DFT results

| Formula | Case | Theory | Remark | Result |
|---|---|---|---|---|
| bare Ru(0001) surface | reaction [C5H14NSi]* + Hf(OtBu)4 → OtBu* + [C5H14NSi]Hf(OtBu)3* (Hf(OtBu)4 = tetrakis(tert-butoxo)hafnium) at a full inhibitor layer of (dimethylamino)trimethylsilane (bound by SiMe3(NMe2) → SiC5H14N* + ½ H2; 1.9 per nm²), 1.57 nm² slab cell, gas phase at 10 Pa | transition-state theory on optB88-vdW//r²SCAN+rVV10 | not checked against measurements; a structure isn't fully relaxed; from a constrained structure, not a true saddle; with estimated vibrations | common logarithm of the forward reaction rate coefficient (per second, from the adsorbed state) at 250 °C -10.8 |
| β-Si3N4(0001) with 6.0 OH and 6.0 NH per nm² | reaction O-H* + MoO2Br2 → O-MoOBr2(OH)*, 1.50 nm² cell, gas at 10 Pa | transition-state theory on rev-vdW-DF2//r²SCAN+rVV10 | this method missed its lab check on sticking probabilities; a lower path may exist; the slab has a lower form; with estimated vibrations | common logarithm of the forward reaction rate coefficient (per second, from the adsorbed state) at 250 °C 2.0 |
| amorphous SiO2 with 4.1 OH per nm² | reaction [C4H7O2]* + Ru(EtCp)2 → EtCp* + [C4H7O2]Ru(EtCp) (Ru(EtCp)2 = bis(ethylcyclopentadienyl)ruthenium) at a full inhibitor layer of butanoic acid (bound by nPrCOOH + OH* → C4H7O2* + H2O; 3.4 per nm²), 1.45 nm² cell, gas at 10 Pa | transition-state theory on rev-vdW-DF2//r²SCAN+rVV10 | not checked against measurements; a higher saddle may lie on the way; from a constrained structure, not a true saddle; one patch of a glass that a learned potential made; the slab has a lower form; with estimated vibrations | common logarithm of the forward reaction rate coefficient (per second, from the adsorbed state) at 250 °C -27.6 |
| amorphous HfO2 with 6.7 OH per nm² | reaction O-H* + Ru(tmm)(CO)3 → O-Ru(CO)3(tmm·H)* (Ru(tmm)(CO)3 = tricarbonyl(trimethylenemethane)ruthenium) at a full inhibitor layer of bis(dimethylamino)dimethylsilane (bound by SiMe2(NMe2)2 + H* → SiC4H12N* + C2H7N; 1.7 per nm²), 1.19 nm² cell, gas at 10 Pa | transition-state theory on ωB97M-V//r²SCAN+rVV10 | not checked against measurements; one patch of a glass that a learned potential made; with estimated vibrations | common logarithm of the forward reaction rate coefficient (per second, from the adsorbed state) at 250 °C -9.9 |
| a-Al$_{2}$O$_{3}$ (7.2 OH/nm²) | reaction nPrCOOH → C4H7O2* + H* (by O-H scission; nPrCOOH = butanoic acid), 1.11 nm² slab cell, gas phase at 10 Pa | transition-state theory on rev-vdW-DF2//r²SCAN+rVV10 | this method missed its lab check on sticking probabilities; one patch of a glass that a learned potential made; the slab has a lower form; with estimated vibrations | common logarithm of the forward reaction rate coefficient (per second, from the adsorbed state) at 250 °C 10.6 |
| bare W(110) surface | reaction [S]* + Ta(NMe2)5 → NMe2* + [S]Ta(NMe2)4* (Ta(NMe2)5 = pentakis(dimethylamido)tantalum) at a full inhibitor layer of butanethiol (bound by BuSH → C4H9* + S* + ½ H2; 2.7 per nm²), less one molecule per cell,, 1.48 nm² slab cell, gas phase at 10 Pa | transition-state theory on rev-vdW-DF2//r²SCAN+rVV10 | not checked against measurements; from a constrained structure, not a true saddle; with estimated vibrations | common logarithm of the forward reaction rate coefficient (per second, from the adsorbed state) at 250 °C 0.1 |
| bare Mo(110) surface | reaction Mo(NtBu)2(NMe2)2 → Mo(NtBu)(NMe2)2* + NtBu* (Mo(NtBu)2(NMe2)2 = bis(tert-butylimido)bis(dimethylamido)molybdenum) at a full inhibitor layer of ethanol (bound by EtOH → C2H5O* + ½ H2; 5.9 per nm²), 1.54 nm² slab cell, gas phase at 10 Pa | transition-state theory on rev-vdW-DF2//r²SCAN+rVV10 | not checked against measurements; a structure isn't fully relaxed; from a constrained structure, not a true saddle; the inhibitors move aside, over an unknown barrier; with estimated vibrations | common logarithm of the forward reaction rate coefficient (per second, from the adsorbed state) at 250 °C -37.7 |
| Si(100)-(2×1), with one Cl on each dimer atom | reaction AsH3 → AsH2* + H* (opening one of the surface's Si-Si bonds), 1.18 nm² cell, gas at 10 Pa | transition-state theory on HSE06-D3(BJ)//r²SCAN+rVV10 | r2SCAN+rVV10 missed its lab check on sticking probabilities; with estimated vibrations | common logarithm of the forward reaction rate coefficient (per second, from the adsorbed state) at 250 °C -7.5 |
| bare Cu(111) surface | reaction AlMe2(OiPr) → C5H12AlO* + H* (by C-H scission; AlMe2(OiPr) = isopropoxodimethylaluminium) at a full inhibitor layer of acetic acid (bound by AcOH → C2H3O2* + ½ H2; 6.7 per nm²), 1.48 nm² slab cell, gas phase at 10 Pa | transition-state theory on rev-vdW-DF2//r²SCAN+rVV10 | not checked against measurements; the inhibitors move aside, over an unknown barrier; with estimated vibrations | common logarithm of the forward reaction rate coefficient (per second, from the adsorbed state) at 250 °C -3.3 |
| amorphous MoO$_{3}$, OH coverage 4.1 nm⁻² (native MoOx model) | reaction [C4H9S]* + MoCl5 → Cl* + [C4H9S]MoCl4 at a full inhibitor layer of butanethiol (bound by BuSH + OH* → C4H9S* + H2O; 4.1 per nm²), less one molecule per cell,, 1.46 nm² slab cell, gas phase at 10 Pa | transition-state theory on HSE06-D3(BJ)//r²SCAN+rVV10 | not checked against measurements; one patch of a glass that a learned potential made; with estimated vibrations | common logarithm of the forward reaction rate coefficient (per second, from the adsorbed state) at 400 °C 6.9 |
| clean TiN (100) facet | reaction [C5H4N]* + MoCl5 → Cl* + [C5H4N]MoCl4* at a full inhibitor layer of pyridine (bound by pyridine → C5H4N* + ½ H2; 4.5 per nm²), 1.78 nm² slab cell, gas phase at 10 Pa | transition-state theory on optB88-vdW//r²SCAN+rVV10 | not checked against measurements; a structure isn't fully relaxed; each molecule is taken to wait as the bound ion; from a constrained structure, not a true saddle; its electronic state is in doubt; the adsorbed precursor is ionized, so this holds only at about one per cell; with estimated vibrations | common logarithm of the forward reaction rate coefficient (per second, from the adsorbed state) at 400 °C -18.3 |